Computed values

Calculations on the vacancy left by removing one Y atom from the Y-terminated (010) surface of CrB-type YSi (unreconstructed surface, lowest-energy termination) with RPBE + transition-state theory with r²SCAN vibrations (remark: the same calculation in r2SCAN missed its lab check on pure metals' adatoms; uses lower magnetic states in which it wasn't relaxed; this ideal face wouldn't be stable in equilibrium) yield a log₁₀(D_∥ / cm² s⁻¹) of the defect at 300 °C, parallel to [001] of -23.8, a lg(δD) for surface mass transport parallel to [001], δD in cm³/s, T = 100 °C, stoichiometric crystal of -50.6, a lg(δD) for surface mass transport parallel to [001], δD in cm³/s, T = 300 °C, stoichiometric crystal of -36.2 and a lg(δD) for surface mass transport parallel to [001], δD in cm³/s, T = 400 °C, stoichiometric crystal of -32.2.